hexagonal HfCu2 [P6/mmm], (0001) plane strained biaxially by +2.25%, remaining dimensions unchanged by DFT-PBEsol (remark: doubtful) -> energy difference ΔE with respect to the unstrained lattice 16.30 meV atom⁻¹